DFT results

HSE06 predicts that Ga2AlLi3O6 (Cm) has a calculated energy band gap of 2.84 eV.
PBEsol predicts that a film with its surfaces parallel to the (11-20) planes of AlB2 (thickness ~8 Å, Sc replacing the outermost Al atoms) has a calculated energy band gap of 0.00 eV.
r2SCAN predicts that Ni2Ge3O8 (100) (C2/m) (film thickness 4.7 Å) has a calculated energy band gap of 2.10 eV.
r2SCAN gives ZnLa2Si (010) (P21/m) (film thickness 4.1 Å) a calculated energy band gap of 0.00 eV.
HSE06 gives YB4 (P4/mbm) a calculated energy band gap of 0.00 eV. When it is measured, the band gap is 0 eV (tetragonal, a metal, no gap).
HSE06 predicts that ZnPdLa4 (101) (P4/mcc) (film thickness 4.7 Å) has a calculated energy band gap of 0.00 eV.
HSE06 gives a film with its surfaces parallel to the (110) planes of Ni3Sc2Y (roughly 9 angstroms thick) a calculated energy band gap of 0.00 eV.
HSE06 predicts that PdPt (P-6m2) has a calculated energy band gap of 0.00 eV.
HSE06 predicts that KICl2 (001) (C2/c) (film thickness 17.3 Å) has a calculated energy band gap of 3.45 eV.
PBEsol+SOC gives CoUP2 (P4/nmm) (remark: doubtful) a calculated energy band gap of 0.00 eV.
HSE06 gives Pt5B2 (110) (C2/c) (film thickness 9.0 Å) a calculated energy band gap of 0.00 eV.
HSE06 predicts that the (100) surface of BaAl2S4 (I422) (7.7 Å film) has a calculated energy band gap of 4.48 eV. Experimentally, bulk BaAl2S4 (cubic, Pa-3) has a band gap of 4.1 eV.
HSE06+D3 gives Zr2HfS6 (P-31m) a calculated energy band gap of 1.87 eV.
HSE06 predicts that Sc5SiSe2S2 (C2/m) has a calculated energy band gap of 0.00 eV.
HSE06 predicts that the (100) surface of Ba4PBiO (I4mm) (12.8 Å film) has a calculated energy band gap of 0.00 eV.
SG4 gives the (010) surface of MoRhP (Pnma) (7.8 Å film) a calculated energy band gap of 0.00 eV.